Relaxed structures from a DFT study of an adatom of Sb on free-standing monolayer GaSe

They can include metastable forms and reference structures, such as a clean host or a free molecule. Learned potentials proposed many of the starting structures, and made any amorphous part.

A slab (Ga72SbSe72, charge +2, net moment 1 μB), relaxed in HSE06:
145
Lattice="22.6561 0 0 -11.328 19.6207 0 0 0 21" pbc="T T F"
Se -0.005 2.193 6.918
Se 3.782 2.193 6.919
Se 7.557 2.182 6.937
Se 11.33 2.182 6.933
Se 15.103 2.182 6.932
Se 18.876 2.182 6.936
Se -1.897 5.446 6.927
Se 1.888 5.441 6.93
Se 5.673 5.446 6.927
Se 9.443 5.45 6.933
Se 13.216 5.45 6.933
Se 16.989 5.45 6.932
Se -3.787 8.714 6.926
Se 7.564 8.714 6.926
Se 11.33 8.718 6.933
Se 15.103 8.718 6.933
Se -5.672 11.984 6.928
Se 9.448 11.984 6.928
Se 13.217 11.986 6.938
Se -7.544 15.249 6.921
Se 11.321 15.249 6.921
Se -3.784 15.265 6.932
Se 7.56 15.264 6.931
Se -5.65 18.529 6.92
Se -1.886 18.54 6.928
Se 1.888 18.544 6.927
Se 5.663 18.54 6.927
Se 9.426 18.529 6.919
Se -0.012 8.704 6.962
Se 3.789 8.704 6.962
Se -1.909 11.987 6.964
Se 1.888 11.99 7.044
Se 5.685 11.987 6.963
Se -0.008 15.28 6.964
Se 3.784 15.279 6.963
Se -9.44 18.53 6.964
Ga 3.803 0.015 8.038
Ga 22.629 0.015 8.037
Ga 13.216 16.32 8.039
Ga 7.561 0.008 8.086
Ga 11.329 0.012 8.09
Ga 15.104 0.012 8.089
Ga 18.872 0.008 8.085
Ga 1.888 3.262 8.076
Ga 5.676 3.274 8.085
Ga 9.449 3.275 8.09
Ga 13.216 3.274 8.09
Ga 16.984 3.275 8.09
Ga 20.757 3.274 8.085
Ga -0.009 6.503 8.089
Ga 3.785 6.503 8.09
Ga 7.563 6.535 8.089
Ga 11.332 6.538 8.09
Ga 15.101 6.538 8.09
Ga 18.87 6.534 8.089
Ga -1.918 9.792 8.089
Ga 1.888 9.761 8.078
Ga 5.695 9.792 8.089
Ga 9.45 9.804 8.09
Ga 13.216 9.8 8.09
Ga 16.982 9.804 8.09
Ga -3.813 13.091 8.091
Ga -0.041 13.104 8.079
Ga 3.818 13.104 8.079
Ga 7.589 13.091 8.091
Ga 11.331 13.068 8.086
Ga 15.101 13.069 8.087
Ga -5.67 16.354 8.078
Ga -1.916 16.377 8.091
Ga 1.889 16.386 8.089
Ga 5.692 16.377 8.09
Ga 9.447 16.354 8.077
Ga 7.583 0.015 10.548
Ga 11.333 0.013 10.548
Ga 15.101 0.013 10.547
Ga 18.85 0.015 10.547
Ga 3.936 0.092 10.491
Ga 22.497 0.092 10.49
Ga 1.888 3.269 10.534
Ga 5.693 3.289 10.546
Ga 9.454 3.278 10.548
Ga 13.217 3.275 10.547
Ga 16.979 3.277 10.547
Ga 20.74 3.289 10.546
Ga -0.009 6.504 10.544
Ga 3.786 6.505 10.545
Ga 7.565 6.537 10.547
Ga 11.333 6.537 10.547
Ga 15.1 6.537 10.547
Ga 18.867 6.537 10.547
Ga -1.918 9.791 10.548
Ga 5.695 9.792 10.548
Ga 9.449 9.799 10.548
Ga 13.216 9.794 10.548
Ga 16.984 9.799 10.548
Ga 11.326 13.045 10.548
Ga 15.107 13.045 10.548
Ga -3.812 13.09 10.546
Ga 7.588 13.089 10.546
Ga 13.216 16.168 10.493
Ga -5.665 16.351 10.536
Ga -1.914 16.377 10.546
Ga 1.889 16.386 10.549
Ga 5.691 16.377 10.545
Ga 9.442 16.351 10.535
Ga 1.888 9.761 10.558
Ga -0.041 13.104 10.559
Ga 3.818 13.104 10.558
Se -9.44 18.531 11.465
Se 1.889 11.99 11.595
Se -0.009 2.195 11.71
Se 3.785 2.195 11.711
Se 7.56 2.185 11.706
Se 11.331 2.183 11.707
Se 15.102 2.183 11.707
Se 18.872 2.185 11.705
Se 1.888 5.435 11.704
Se 13.217 5.45 11.705
Se -1.898 5.451 11.714
Se 5.675 5.451 11.714
Se 9.444 5.451 11.707
Se 16.989 5.451 11.707
Se -3.786 8.713 11.714
Se -0.011 8.703 11.677
Se 3.788 8.703 11.677
Se 7.563 8.713 11.714
Se 11.329 8.716 11.707
Se 15.104 8.716 11.707
Se -5.667 11.979 11.716
Se -1.908 11.988 11.676
Se 5.685 11.988 11.677
Se 9.444 11.979 11.715
Se 13.216 11.98 11.707
Se -7.543 15.244 11.712
Se 11.32 15.244 11.712
Se -3.788 15.268 11.706
Se -0.008 15.279 11.676
Se 3.785 15.279 11.676
Se 7.565 15.268 11.705
Se -5.646 18.531 11.712
Se -1.881 18.539 11.716
Se 1.889 18.543 11.714
Se 5.658 18.539 11.715
Se 9.423 18.531 11.711
Sb -9.442 18.536 14.082

A slab (Ga72SbSe72, charge +1, net moment 2 μB), relaxed in HSE06:
145
Lattice="22.6561 0 0 -11.328 19.6207 0 0 0 21" pbc="T T F"
Se -0.019 2.192 6.948
Se 3.769 2.192 6.948
Se -7.551 15.239 6.948
Se 11.301 15.239 6.948
Se -5.657 18.519 6.948
Se 9.408 18.519 6.948
Se 7.544 2.176 6.971
Se 11.318 2.174 6.967
Se 15.09 2.174 6.968
Se 18.863 2.175 6.972
Se -1.904 5.448 6.969
Se 1.875 5.448 6.971
Se 5.655 5.448 6.968
Se 9.429 5.444 6.967
Se 13.203 5.443 6.968
Se 16.977 5.444 6.968
Se -3.789 8.713 6.97
Se -0.013 8.714 6.971
Se 3.763 8.715 6.97
Se 7.539 8.713 6.969
Se 11.315 8.711 6.968
Se 15.091 8.711 6.968
Se -5.674 11.977 6.969
Se -1.9 11.982 6.971
Se 1.875 11.983 6.971
Se 5.65 11.982 6.971
Se 9.424 11.978 6.969
Se 13.203 11.978 6.972
Se -3.785 15.25 6.971
Se -0.011 15.252 6.97
Se 3.762 15.252 6.971
Se 7.535 15.251 6.972
Se -9.453 18.523 6.999
Se -1.894 18.523 6.968
Se 1.875 18.523 6.969
Se 5.645 18.524 6.969
Ga 3.797 0.012 8.059
Ga 22.609 0.012 8.061
Ga 1.875 3.27 8.106
Ga 5.663 3.275 8.116
Ga 9.438 3.269 8.122
Ga 13.203 3.266 8.123
Ga 16.969 3.269 8.124
Ga 20.744 3.275 8.117
Ga -0.017 6.539 8.123
Ga 3.768 6.539 8.122
Ga 7.546 6.536 8.123
Ga 11.318 6.531 8.123
Ga 15.089 6.531 8.124
Ga 18.86 6.536 8.124
Ga -1.902 9.802 8.125
Ga 1.875 9.805 8.125
Ga 5.652 9.803 8.125
Ga 9.428 9.795 8.123
Ga 13.203 9.791 8.124
Ga 16.979 9.795 8.124
Ga -3.786 13.066 8.123
Ga -0.011 13.072 8.125
Ga 3.762 13.072 8.125
Ga 7.536 13.066 8.123
Ga 11.31 13.057 8.118
Ga 15.096 13.057 8.117
Ga -5.671 16.339 8.106
Ga -1.893 16.344 8.122
Ga 1.875 16.344 8.125
Ga 5.643 16.344 8.123
Ga 9.421 16.34 8.106
Ga 13.203 16.304 8.06
Ga -3.772 19.618 8.116
Ga -0.006 19.618 8.123
Ga 3.757 19.618 8.123
Ga 7.523 19.617 8.118
Ga 3.938 0.094 10.51
Ga 22.47 0.093 10.511
Ga 13.203 16.143 10.51
Ga 7.578 0.004 10.576
Ga 11.325 -0.002 10.58
Ga 15.081 -0.002 10.58
Ga 18.829 0.003 10.578
Ga 1.876 3.275 10.563
Ga 5.68 3.29 10.576
Ga 9.442 3.271 10.579
Ga 13.203 3.266 10.58
Ga 16.965 3.271 10.58
Ga 20.727 3.29 10.578
Ga -0.017 6.54 10.579
Ga 3.768 6.54 10.578
Ga 7.549 6.539 10.58
Ga 11.318 6.531 10.58
Ga 15.088 6.531 10.581
Ga 18.857 6.539 10.581
Ga -1.902 9.802 10.582
Ga 1.875 9.805 10.582
Ga 5.652 9.802 10.582
Ga 9.427 9.791 10.58
Ga 13.203 9.786 10.58
Ga 16.979 9.791 10.581
Ga 11.305 13.035 10.578
Ga 15.101 13.035 10.578
Ga -3.785 13.066 10.579
Ga -0.011 13.072 10.582
Ga 3.761 13.072 10.582
Ga 7.535 13.065 10.579
Ga -5.666 16.337 10.563
Ga -1.892 16.343 10.578
Ga 1.875 16.344 10.582
Ga 5.642 16.343 10.579
Ga 9.416 16.337 10.563
Se -9.453 18.523 11.454
Se -0.02 2.189 11.738
Se 3.772 2.189 11.737
Se 7.547 2.177 11.733
Se 11.318 2.174 11.738
Se 15.088 2.174 11.738
Se 18.86 2.177 11.734
Se 1.875 5.438 11.728
Se 9.43 5.445 11.738
Se 13.203 5.443 11.738
Se 16.976 5.445 11.739
Se -1.906 5.451 11.739
Se 5.656 5.451 11.738
Se -3.789 8.713 11.739
Se -0.012 8.713 11.738
Se 3.763 8.713 11.737
Se 7.539 8.713 11.738
Se 11.315 8.709 11.738
Se 15.091 8.709 11.739
Se -5.672 11.975 11.739
Se -1.901 11.984 11.738
Se 1.875 11.983 11.738
Se 5.651 11.983 11.737
Se 9.422 11.974 11.739
Se 13.203 11.974 11.735
Se -7.554 15.238 11.738
Se 11.305 15.238 11.738
Se -3.793 15.256 11.728
Se -0.013 15.253 11.737
Se 3.763 15.253 11.737
Se 7.543 15.255 11.729
Se -5.658 18.522 11.737
Se -1.891 18.523 11.738
Se 1.875 18.523 11.738
Se 5.641 18.523 11.739
Se 9.409 18.522 11.738
Sb -9.463 18.514 14.052

A slab (Ga72SbSe72, charge +1), relaxed in HSE06:
145
Lattice="22.6561 0 0 -11.328 19.6207 0 0 0 21" pbc="T T F"
Se -0.013 2.206 7.225
Se 3.771 2.189 7.245
Se 7.545 2.183 7.228
Se 11.314 2.181 7.217
Se 15.079 2.179 7.202
Se 18.849 2.198 7.178
Se -1.892 5.467 7.222
Se 5.661 5.454 7.249
Se 9.431 5.455 7.231
Se 13.203 5.458 7.214
Se 16.98 5.473 7.202
Se -3.774 8.728 7.225
Se 0.007 8.715 7.247
Se 7.548 8.723 7.248
Se 11.319 8.726 7.231
Se 15.097 8.733 7.217
Se -5.658 11.989 7.221
Se -1.877 11.985 7.233
Se 1.898 11.985 7.249
Se 9.436 11.992 7.25
Se 13.21 11.995 7.228
Se -7.537 15.248 7.209
Se -3.762 15.253 7.22
Se 0.01 15.254 7.233
Se 3.784 15.257 7.247
Se 11.318 15.26 7.245
Se -9.398 18.507 7.154
Se -5.645 18.525 7.209
Se -1.884 18.527 7.221
Se 1.883 18.526 7.225
Se 5.648 18.526 7.222
Se 9.411 18.529 7.225
Se 1.891 5.443 7.277
Se 3.779 8.716 7.257
Se 5.669 11.991 7.257
Se 7.56 15.262 7.277
Ga -11.293 19.601 8.241
Ga 18.841 0.035 8.342
Ga 16.952 3.293 8.342
Ga 20.718 3.287 8.342
Ga -9.419 16.338 8.349
Ga -7.53 19.609 8.349
Ga 7.564 0 8.374
Ga 11.325 0.003 8.376
Ga 15.086 0.009 8.372
Ga 1.879 3.257 8.389
Ga 5.675 3.275 8.395
Ga 9.437 3.275 8.38
Ga 13.197 3.279 8.365
Ga -0.008 6.544 8.399
Ga 3.788 6.545 8.416
Ga 7.555 6.543 8.399
Ga 11.321 6.544 8.38
Ga 15.087 6.552 8.365
Ga 18.864 6.552 8.372
Ga -1.888 9.81 8.39
Ga 1.891 9.81 8.407
Ga 5.667 9.809 8.41
Ga 9.439 9.807 8.399
Ga 13.211 9.811 8.38
Ga 16.988 9.812 8.376
Ga -7.546 13.071 8.374
Ga -3.769 13.075 8.379
Ga 0.005 13.078 8.393
Ga 3.779 13.078 8.407
Ga 7.554 13.068 8.416
Ga 11.329 13.068 8.395
Ga -5.649 16.342 8.365
Ga -1.879 16.348 8.379
Ga 1.889 16.351 8.389
Ga 5.657 16.356 8.399
Ga 9.447 16.365 8.389
Ga -11.197 19.545 10.675
Ga 11.325 0.004 10.833
Ga 15.076 0.014 10.831
Ga 18.766 0.095 10.796
Ga 9.445 3.274 10.837
Ga 13.196 3.281 10.822
Ga 16.942 3.299 10.798
Ga 20.629 3.321 10.796
Ga 11.324 6.543 10.837
Ga 15.085 6.552 10.822
Ga 18.854 6.558 10.831
Ga -1.889 9.808 10.846
Ga 13.215 9.805 10.837
Ga 16.987 9.812 10.833
Ga -7.541 13.067 10.831
Ga -3.768 13.073 10.836
Ga 0.004 13.078 10.849
Ga -9.395 16.329 10.805
Ga -5.641 16.338 10.822
Ga -1.878 16.348 10.836
Ga 1.89 16.353 10.846
Ga -7.511 19.593 10.805
Ga -3.759 19.618 10.831
Ga 2.024 3.302 10.863
Ga 5.699 3.274 10.852
Ga -0.01 6.538 10.853
Ga 3.796 6.548 10.873
Ga 7.56 6.542 10.856
Ga 1.889 9.809 10.863
Ga 5.669 9.808 10.867
Ga 9.443 9.803 10.856
Ga 11.342 13.048 10.852
Ga 3.778 13.08 10.863
Ga 7.555 13.059 10.873
Ga 9.481 16.218 10.863
Ga 5.661 16.361 10.853
Se -0.078 2.126 11.867
Se 9.448 18.626 11.867
Se 3.816 2.141 12.015
Se 7.567 2.171 12
Se 11.326 2.182 11.989
Se 15.085 2.195 11.975
Se 18.815 2.218 12.007
Se 1.886 5.442 12.026
Se 5.674 5.443 12.02
Se 9.445 5.448 12.001
Se -1.913 5.45 11.997
Se 13.211 5.453 11.985
Se 16.97 5.46 11.975
Se -3.784 8.722 11.995
Se -0.004 8.71 12.01
Se 3.777 8.72 12.026
Se 7.556 8.718 12.017
Se 11.333 8.718 12.001
Se 15.101 8.721 11.989
Se -5.658 11.988 11.991
Se -1.885 11.986 12
Se 1.889 11.99 12.014
Se 5.665 11.99 12.027
Se 9.451 11.986 12.02
Se 13.231 11.982 12
Se 11.382 15.246 12.015
Se -7.533 15.253 11.98
Se -3.766 15.255 11.988
Se 0.006 15.261 12
Se 3.784 15.269 12.01
Se 7.558 15.267 12.026
Se -9.41 18.513 11.967
Se -5.648 18.518 11.98
Se -1.883 18.528 11.991
Se 1.883 18.537 11.995
Se 5.652 18.552 11.997
Sb 21.678 0.565 13.846

A slab (Ga72SbSe72, net moment 1 μB), relaxed in HSE06:
145
Lattice="22.6561 0 0 -11.328 19.6207 0 0 0 21" pbc="T T F"
Se 11.307 2.189 7.302
Se 15.089 2.19 7.291
Se 18.867 2.192 7.302
Se -1.879 5.457 7.314
Se 9.423 5.459 7.336
Se 13.195 5.466 7.297
Se 16.98 5.465 7.292
Se -3.765 8.726 7.288
Se 0.021 8.7 7.343
Se 11.315 8.737 7.337
Se 15.089 8.74 7.303
Se -5.646 11.993 7.294
Se -1.867 11.983 7.318
Se 1.914 11.978 7.333
Se -3.767 15.258 7.338
Se 0.019 15.25 7.317
Se 3.807 15.256 7.342
Se -1.878 18.519 7.292
Se 1.891 18.523 7.286
Se 5.666 18.525 7.312
Se 7.527 2.192 7.351
Se 1.894 5.411 7.397
Se 5.652 5.423 7.396
Se 3.79 8.701 7.362
Se 7.556 8.722 7.365
Se 5.691 11.992 7.362
Se 9.462 12.02 7.395
Se 13.196 12.012 7.353
Se 7.592 15.28 7.395
Se 3.759 2.122 7.499
Se -7.562 15.28 7.46
Se 11.374 15.311 7.499
Se -5.682 18.535 7.459
Se -0.007 2.122 7.552
Se -9.465 18.549 7.596
Se 9.49 18.571 7.55
Ga 11.336 0 8.44
Ga 15.095 0.007 8.442
Ga 13.201 3.283 8.444
Ga 16.973 3.284 8.448
Ga -3.784 6.55 8.444
Ga 15.089 6.553 8.445
Ga -5.657 9.808 8.442
Ga 7.605 0.011 8.486
Ga 18.824 0.041 8.504
Ga 9.431 3.276 8.482
Ga 20.707 3.303 8.507
Ga -0.003 6.525 8.511
Ga 3.773 6.53 8.539
Ga 7.547 6.538 8.517
Ga 11.318 6.55 8.476
Ga -1.88 9.799 8.465
Ga 1.902 9.803 8.498
Ga 5.67 9.81 8.515
Ga 9.442 9.822 8.517
Ga 13.209 9.821 8.484
Ga 15.124 13.035 8.487
Ga -3.76 13.067 8.471
Ga 0.022 13.071 8.473
Ga 3.792 13.077 8.497
Ga 7.562 13.093 8.538
Ga -1.865 16.349 8.47
Ga 1.905 16.354 8.463
Ga 5.679 16.366 8.509
Ga 1.887 3.269 8.619
Ga 5.661 3.253 8.574
Ga 11.345 13.098 8.574
Ga -5.623 16.331 8.555
Ga 9.443 16.357 8.617
Ga -9.403 16.365 8.703
Ga -7.542 19.587 8.702
Ga 0.008 -0.001 8.839
Ga 7.707 0.012 10.926
Ga 11.362 0.002 10.896
Ga 15.058 0.013 10.898
Ga 18.707 0.06 10.941
Ga 9.441 3.281 10.94
Ga 13.196 3.288 10.899
Ga 16.947 3.3 10.907
Ga 20.632 3.394 10.944
Ga 11.321 6.548 10.932
Ga 15.082 6.554 10.9
Ga 18.849 6.579 10.9
Ga -5.647 9.786 10.897
Ga -1.879 9.798 10.922
Ga 13.21 9.81 10.941
Ga 15.173 12.948 10.927
Ga -3.739 13.045 10.93
Ga 0.028 13.068 10.928
Ga -1.835 16.342 10.929
Ga 1.906 16.354 10.92
Ga 5.661 3.247 11.033
Ga -0.016 6.539 10.971
Ga 3.773 6.542 10.995
Ga 7.55 6.538 10.973
Ga 1.9 9.807 10.953
Ga 5.668 9.811 10.97
Ga 9.444 9.819 10.973
Ga 3.788 13.076 10.952
Ga 7.552 13.087 10.994
Ga 11.349 13.102 11.033
Ga -5.56 16.294 11.002
Ga 5.659 16.369 10.969
Ga 1.863 3.29 11.064
Ga 9.412 16.366 11.062
Ga -9.307 16.245 11.17
Ga -7.388 19.565 11.169
Ga 22.534 0.07 11.331
Se 7.593 2.169 12.128
Se 11.334 2.179 12.062
Se 15.068 2.195 12.051
Se 18.794 2.232 12.112
Se 5.667 5.449 12.147
Se -1.961 5.543 12.117
Se 9.45 5.453 12.104
Se 13.21 5.457 12.067
Se 16.964 5.479 12.052
Se -3.779 8.727 12.072
Se 0.002 8.728 12.097
Se 3.782 8.729 12.128
Se 7.556 8.722 12.123
Se 11.334 8.716 12.104
Se 15.11 8.722 12.063
Se -5.599 11.915 12.095
Se -1.853 11.968 12.079
Se 1.901 11.986 12.102
Se 5.662 11.986 12.127
Se 9.445 11.994 12.147
Se 13.248 11.967 12.129
Se -7.385 15.046 12.136
Se -3.675 15.206 12.116
Se 0.04 15.247 12.078
Se 3.773 15.26 12.095
Se -5.39 18.499 12.134
Se -1.786 18.517 12.094
Se 1.884 18.535 12.07
Se 5.55 18.552 12.114
Se 3.762 2.166 12.234
Se -0.166 2.425 12.158
Se 1.881 5.489 12.168
Se 7.517 15.252 12.167
Se 11.336 15.287 12.233
Se 9.146 18.556 12.157
Se -8.483 17.983 12.745
Sb -10.512 19.163 13.714

A slab (Ga72SbSe72, net moment 1 μB), relaxed in HSE06:
145
Lattice="22.6561 0 0 -11.328 19.6207 0 0 0 21" pbc="T T F"
Se -0.002 2.193 6.902
Se 3.779 2.193 6.901
Se 7.552 2.182 6.919
Se 11.329 2.182 6.913
Se 15.104 2.182 6.912
Se 18.881 2.182 6.918
Se -1.889 5.455 6.914
Se 1.888 5.452 6.919
Se 5.666 5.455 6.914
Se 9.44 5.453 6.912
Se 13.216 5.452 6.912
Se 16.993 5.453 6.912
Se -3.775 8.724 6.914
Se 0.001 8.724 6.916
Se 3.776 8.724 6.916
Se 7.552 8.724 6.914
Se 11.328 8.723 6.912
Se 15.105 8.722 6.912
Se -5.662 11.992 6.914
Se -1.888 11.994 6.917
Se 1.888 11.993 6.917
Se 5.665 11.994 6.917
Se 9.438 11.992 6.913
Se 13.217 11.993 6.914
Se -7.544 15.26 6.912
Se -3.78 15.265 6.928
Se 0 15.263 6.917
Se 3.777 15.263 6.917
Se 7.557 15.266 6.929
Se 11.32 15.26 6.911
Se -5.653 18.526 6.9
Se -1.885 18.531 6.915
Se 1.888 18.532 6.915
Se 5.662 18.531 6.914
Se 9.43 18.526 6.9
Se -9.44 18.538 6.959
Ga 3.808 0.018 8.055
Ga 7.555 -0.001 8.07
Ga 11.329 0.003 8.068
Ga 15.104 0.003 8.068
Ga 18.877 -0.001 8.069
Ga 22.625 0.017 8.055
Ga -1.888 3.276 8.068
Ga 1.889 3.269 8.065
Ga 5.665 3.276 8.068
Ga 9.443 3.273 8.067
Ga 13.216 3.272 8.066
Ga 16.99 3.273 8.066
Ga -3.777 6.544 8.067
Ga -0.002 6.544 8.068
Ga 3.778 6.544 8.069
Ga 7.554 6.544 8.067
Ga 11.329 6.542 8.065
Ga 15.104 6.542 8.065
Ga -5.664 9.812 8.067
Ga -1.888 9.813 8.069
Ga 1.888 9.813 8.069
Ga 5.665 9.813 8.069
Ga 9.441 9.812 8.067
Ga 13.216 9.811 8.065
Ga -7.55 13.078 8.07
Ga -3.776 13.08 8.072
Ga 0 13.083 8.071
Ga 3.776 13.083 8.071
Ga 7.553 13.08 8.072
Ga 11.326 13.078 8.069
Ga 13.216 16.331 8.055
Ga -5.667 16.359 8.079
Ga -1.885 16.354 8.072
Ga 1.889 16.353 8.07
Ga 5.662 16.354 8.073
Ga 9.445 16.359 8.081
Ga 3.877 0.043 10.511
Ga 11.329 0.003 10.524
Ga 15.105 0.003 10.524
Ga 22.554 0.042 10.511
Ga -1.891 3.279 10.526
Ga 1.889 3.264 10.524
Ga 5.667 3.279 10.526
Ga 9.443 3.273 10.522
Ga 13.217 3.272 10.522
Ga 16.991 3.273 10.522
Ga -3.778 6.544 10.523
Ga -0.001 6.543 10.524
Ga 3.778 6.543 10.524
Ga 7.555 6.545 10.523
Ga 11.329 6.542 10.522
Ga 15.104 6.542 10.522
Ga -5.664 9.811 10.523
Ga -1.888 9.813 10.525
Ga 1.888 9.813 10.526
Ga 5.665 9.813 10.525
Ga 9.441 9.812 10.523
Ga 13.216 9.812 10.521
Ga -7.547 13.08 10.528
Ga -3.776 13.081 10.528
Ga 0 13.083 10.527
Ga 3.777 13.083 10.527
Ga 7.553 13.081 10.528
Ga 11.324 13.082 10.527
Ga 13.215 16.245 10.508
Ga -5.67 16.363 10.541
Ga -1.887 16.354 10.528
Ga 1.889 16.353 10.526
Ga 5.664 16.355 10.528
Ga 9.448 16.362 10.543
Ga -3.781 19.618 10.528
Ga 7.559 19.618 10.527
Se -9.44 18.53 11.535
Se -0.006 2.191 11.692
Se 3.783 2.192 11.693
Se 7.554 2.184 11.673
Se 11.329 2.183 11.676
Se 15.104 2.183 11.676
Se 18.879 2.183 11.673
Se 1.888 5.447 11.672
Se -1.891 5.457 11.678
Se 5.667 5.457 11.678
Se 9.442 5.453 11.676
Se 13.217 5.452 11.674
Se 16.991 5.453 11.675
Se -3.776 8.723 11.677
Se 0.001 8.722 11.678
Se 3.776 8.722 11.678
Se 7.553 8.723 11.677
Se 11.329 8.722 11.675
Se 15.104 8.722 11.675
Se -5.662 11.988 11.68
Se -1.887 11.992 11.68
Se 1.889 11.993 11.679
Se 5.664 11.992 11.68
Se 9.44 11.988 11.68
Se 13.216 11.99 11.673
Se -7.548 15.253 11.705
Se -3.777 15.263 11.678
Se 0.001 15.263 11.68
Se 3.776 15.263 11.68
Se 7.554 15.263 11.678
Se 11.324 15.253 11.708
Se -5.65 18.532 11.722
Se -1.886 18.535 11.678
Se 1.889 18.534 11.677
Se 5.664 18.535 11.678
Se 9.427 18.532 11.723
Sb -9.454 18.147 14.1

A slab (Ga72SbSe72, net moment 3 μB), relaxed in HSE06:
145
Lattice="22.6561 0 0 -11.328 19.6207 0 0 0 21" pbc="T T F"
Se 0 2.179 6.314
Se 3.776 2.181 6.312
Se 7.552 2.18 6.311
Se 11.328 2.18 6.311
Se 15.105 2.18 6.311
Se 18.881 2.181 6.312
Se -1.887 5.45 6.312
Se 1.888 5.45 6.312
Se 5.664 5.45 6.311
Se 9.44 5.45 6.31
Se 13.216 5.45 6.31
Se 16.993 5.45 6.311
Se -3.776 8.72 6.311
Se 0 8.72 6.311
Se 3.776 8.72 6.311
Se 7.552 8.72 6.31
Se 11.328 8.721 6.31
Se 15.105 8.721 6.31
Se -5.664 11.991 6.311
Se -1.888 11.991 6.311
Se 1.888 11.991 6.31
Se 5.665 11.991 6.311
Se 9.44 11.991 6.31
Se 13.217 11.991 6.311
Se -7.552 15.262 6.314
Se -3.776 15.261 6.312
Se 0 15.261 6.311
Se 3.777 15.261 6.311
Se 7.553 15.262 6.313
Se 11.329 15.262 6.314
Se -9.44 18.531 6.315
Se -5.664 18.531 6.312
Se -1.888 18.531 6.311
Se 1.888 18.531 6.311
Se 5.664 18.531 6.311
Se 9.441 18.531 6.315
Ga 0 0 7.469
Ga 3.777 0.001 7.465
Ga 7.552 0 7.465
Ga 11.328 0 7.464
Ga 15.104 0 7.464
Ga 18.88 0.001 7.464
Ga -1.888 3.27 7.466
Ga 1.888 3.27 7.466
Ga 5.664 3.27 7.465
Ga 9.44 3.27 7.464
Ga 13.216 3.27 7.463
Ga 16.992 3.271 7.464
Ga -3.776 6.541 7.464
Ga 0 6.541 7.465
Ga 3.776 6.54 7.464
Ga 7.552 6.54 7.463
Ga 11.328 6.541 7.463
Ga 15.104 6.541 7.463
Ga -5.664 9.811 7.463
Ga -1.888 9.811 7.463
Ga 1.888 9.811 7.463
Ga 5.664 9.811 7.463
Ga 9.44 9.811 7.463
Ga 13.216 9.811 7.463
Ga -7.552 13.081 7.465
Ga -3.776 13.081 7.464
Ga 0 13.081 7.463
Ga 3.776 13.081 7.463
Ga 7.552 13.081 7.464
Ga 11.328 13.08 7.463
Ga -9.44 16.351 7.468
Ga -5.664 16.351 7.466
Ga -1.888 16.351 7.464
Ga 1.888 16.351 7.463
Ga 5.664 16.351 7.464
Ga 9.44 16.351 7.467
Ga 0 0.001 9.925
Ga 3.778 0.001 9.921
Ga 7.553 0 9.921
Ga 11.328 0 9.92
Ga 15.104 0 9.92
Ga 18.879 0.001 9.92
Ga -1.888 3.27 9.922
Ga 1.889 3.27 9.923
Ga 5.665 3.271 9.921
Ga 9.44 3.271 9.92
Ga 13.216 3.271 9.92
Ga 16.992 3.271 9.92
Ga -3.776 6.541 9.92
Ga 0 6.541 9.921
Ga 3.776 6.541 9.92
Ga 7.552 6.541 9.92
Ga 11.328 6.54 9.919
Ga 15.104 6.541 9.919
Ga -5.664 9.811 9.92
Ga -1.888 9.811 9.92
Ga 1.888 9.811 9.919
Ga 5.664 9.811 9.919
Ga 9.44 9.81 9.919
Ga 13.216 9.81 9.919
Ga -7.552 13.081 9.921
Ga -3.776 13.081 9.92
Ga 0 13.081 9.919
Ga 3.776 13.081 9.919
Ga 7.552 13.081 9.92
Ga 11.328 13.079 9.919
Ga -9.439 16.351 9.925
Ga -5.664 16.351 9.922
Ga -1.888 16.351 9.92
Ga 1.888 16.351 9.919
Ga 5.664 16.351 9.921
Ga 9.44 16.351 9.924
Se 0 2.181 11.076
Se 3.777 2.181 11.075
Se 7.553 2.181 11.073
Se 11.328 2.18 11.073
Se 15.104 2.181 11.073
Se 18.879 2.181 11.074
Se -1.888 5.451 11.074
Se 1.888 5.451 11.074
Se 5.665 5.451 11.073
Se 9.44 5.451 11.072
Se 13.216 5.451 11.072
Se 16.992 5.451 11.073
Se -3.776 8.721 11.073
Se 0 8.721 11.073
Se 3.776 8.721 11.072
Se 7.552 8.721 11.072
Se 11.328 8.72 11.072
Se 15.104 8.72 11.072
Se -5.663 11.99 11.073
Se -1.887 11.991 11.072
Se 1.888 11.991 11.072
Se 5.664 11.99 11.072
Se 9.44 11.99 11.073
Se 13.216 11.99 11.073
Se -7.551 15.26 11.076
Se -3.775 15.261 11.073
Se 0 15.261 11.072
Se 3.776 15.261 11.073
Se 7.551 15.26 11.075
Se 11.328 15.258 11.076
Se -9.438 18.532 11.077
Se -5.663 18.531 11.074
Se -1.887 18.531 11.073
Se 1.888 18.531 11.073
Se 5.663 18.531 11.073
Se 9.438 18.532 11.077
Sb 11.321 17.425 14.69
